Calculated properties

Within optB88-vdW//rev-vdW-DF2, the dissociation of adsorbed CCHCHCHCC into adsorbed CCCHCHCC and H on Ir(100) (remark: not checked against measurements) is found to have a ΔEr (each adsorbed species calculated separately) of -0.32 eV.

Si(OSiH3)3–OSiH3 + H2O (aqueous Si–O cleavage assisted by NH3, SiO2 cluster model) (3 additional explicit H₂O, etchant at 1 mol L⁻¹, associative reaction path) was studied in ωB97M-V/C-PCM//B3LYP-D4 (remark: this method missed its lab check; the change with temperature is unreliable), where its log10 k (Eyring, per bond, k in s⁻¹, 80 °C, 1 M etchant) equals -0.4.